1. cubic BAs (F-43m), interstitial Ni, neutral, 1e20 defects/cm³: HSE06 (partly with r2SCAN force constants) + T-matrix and Boltzmann transport (remark: the same calculation in r2SCAN missed its lab check) avg. phonon-defect relaxation rate 1/τ_def (f = 1.5 THz) 2.1 ns⁻¹, avg. phonon-defect relaxation rate 1/τ_def (f = 2 THz) 280 ns⁻¹, avg. phonon-defect relaxation rate 1/τ_def (f = 3 THz) 15 ns⁻¹, avg. phonon-defect relaxation rate 1/τ_def (f = 4 THz) 16 ns⁻¹, avg. phonon-defect relaxation rate 1/τ_def (f = 6 THz) 28 ns⁻¹, avg. phonon-defect relaxation rate 1/τ_def (f = 8 THz) 24 ns⁻¹
2. 4H-SiC, Ba dopant on a Si site, 4H polytype, quasi-cubic (k) Si site, charge -2, no free-carrier scattering, 1e20 defects/cm³: PBEsol (partly with r2SCAN force constants) + T-matrix and Boltzmann transport (remark: the same calculation in r2SCAN missed its lab check on dopants that give free carriers; the defect's scattering is probably a little low; from a small supercell, whose images affect the defect strongly) avg. phonon-defect relaxation rate 1/τ_def (f = 2 THz) 9.0 ns⁻¹, avg. phonon-defect relaxation rate 1/τ_def (f = 3 THz) 780 ns⁻¹, avg. phonon-defect relaxation rate 1/τ_def (f = 4 THz) 96 ns⁻¹, avg. phonon-defect relaxation rate 1/τ_def (f = 6 THz) 64 ns⁻¹, avg. phonon-defect relaxation rate 1/τ_def (f = 8 THz) 130 ns⁻¹, avg. phonon-defect relaxation rate 1/τ_def (f = 12 THz) 130 ns⁻¹
3. GaAs, Bi dopant on an As site, neutral, 1e20 defects/cm³: PBEsol (partly with r2SCAN force constants) + T-matrix and Boltzmann transport (remark: the same calculation in r2SCAN missed its lab check) avg. phonon-defect relaxation rate 1/τ_def (f = 0.5 THz) 0.066 ns⁻¹, avg. phonon-defect relaxation rate 1/τ_def (f = 1 THz) 2.8 ns⁻¹, avg. phonon-defect relaxation rate 1/τ_def (f = 1.5 THz) 140 ns⁻¹, avg. phonon-defect relaxation rate 1/τ_def (f = 2 THz) 48 ns⁻¹, avg. phonon-defect relaxation rate 1/τ_def (f = 3 THz) 41 ns⁻¹, avg. phonon-defect relaxation rate 1/τ_def (f = 4 THz) 16 ns⁻¹
4. bixbyite In₂O₃ (No. 206), Ta dopant on an In site, C2-symmetric In site, charge +2, no free-carrier scattering, 1e20 defects/cm³: PBEsol (partly with r2SCAN force constants) + T-matrix and Boltzmann transport (remark: the same calculation in r2SCAN missed its lab check on dopants that give free carriers; the defect's scattering is probably a little low) avg. phonon-defect relaxation rate 1/τ_def (f = 0.5 THz) 0.027 ns⁻¹, avg. phonon-defect relaxation rate 1/τ_def (f = 1 THz) 0.45 ns⁻¹, avg. phonon-defect relaxation rate 1/τ_def (f = 1.5 THz) 2.5 ns⁻¹, avg. phonon-defect relaxation rate 1/τ_def (f = 2 THz) 11 ns⁻¹, avg. phonon-defect relaxation rate 1/τ_def (f = 3 THz) 60 ns⁻¹, avg. phonon-defect relaxation rate 1/τ_def (f = 4 THz) 62 ns⁻¹
5. GaN, Rh dopant on a Ga site, charge +2, no free-carrier scattering, 1e20 defects/cm³: PBEsol (partly with r2SCAN force constants) + T-matrix and Boltzmann transport (remark: the same calculation in r2SCAN missed its lab check on dopants that give free carriers; the defect's scattering is probably a little low; from a small supercell, whose images affect the defect strongly) avg. phonon-defect relaxation rate 1/τ_def (f = 1 THz) 0.037 ns⁻¹, avg. phonon-defect relaxation rate 1/τ_def (f = 1.5 THz) 0.24 ns⁻¹, avg. phonon-defect relaxation rate 1/τ_def (f = 2 THz) 1.1 ns⁻¹, avg. phonon-defect relaxation rate 1/τ_def (f = 3 THz) 39 ns⁻¹, avg. phonon-defect relaxation rate 1/τ_def (f = 4 THz) 68 ns⁻¹, avg. phonon-defect relaxation rate 1/τ_def (f = 6 THz) 53 ns⁻¹
6. InAs, O dopant on an As site, charge +1, no free-carrier scattering, 1e20 defects/cm³: r2SCAN + T-matrix and Boltzmann transport (remark: this method missed its lab check on dopants that give free carriers; the defect's scattering is probably a little low; the host's gap nearly or wholly closes in this functional; rough, as an atom is too loosely held to be harmonic) avg. phonon-defect relaxation rate 1/τ_def (f = 0.5 THz) 15 ns⁻¹, avg. phonon-defect relaxation rate 1/τ_def (f = 1 THz) 21 ns⁻¹, avg. phonon-defect relaxation rate 1/τ_def (f = 1.5 THz) 39 ns⁻¹, avg. phonon-defect relaxation rate 1/τ_def (f = 2 THz) 69 ns⁻¹
7. Ge, substitutional Cr, charge -1, 3 unpaired electrons, no free-carrier scattering, 1e20 defects/cm³: r2SCAN + T-matrix and Boltzmann transport (remark: this method missed its lab check on dopants that give free carriers; leaves out scattering by the defect's spin or reorientation) avg. phonon-defect relaxation rate 1/τ_def (f = 0.5 THz) 1.3 ns⁻¹, avg. phonon-defect relaxation rate 1/τ_def (f = 1 THz) 210 ns⁻¹, avg. phonon-defect relaxation rate 1/τ_def (f = 1.5 THz) 74 ns⁻¹, avg. phonon-defect relaxation rate 1/τ_def (f = 2 THz) 82 ns⁻¹, avg. phonon-defect relaxation rate 1/τ_def (f = 3 THz) 69 ns⁻¹, avg. phonon-defect relaxation rate 1/τ_def (f = 4 THz) 11 ns⁻¹
8. zinc-blende InP (F-43m), O on P's site, charge -1, no free-carrier scattering, 1e20 defects/cm³: HSE06 (partly with r2SCAN force constants) + T-matrix and Boltzmann transport (remark: the same calculation in r2SCAN missed its lab check on dopants that give free carriers; the defect's scattering is probably a little low; from a small supercell, whose images affect the defect strongly) avg. phonon-defect relaxation rate 1/τ_def (f = 0.5 THz) 0.092 ns⁻¹, avg. phonon-defect relaxation rate 1/τ_def (f = 1 THz) 2.4 ns⁻¹, avg. phonon-defect relaxation rate 1/τ_def (f = 1.5 THz) 49 ns⁻¹, avg. phonon-defect relaxation rate 1/τ_def (f = 2 THz) 69 ns⁻¹, avg. phonon-defect relaxation rate 1/τ_def (f = 3 THz) 53 ns⁻¹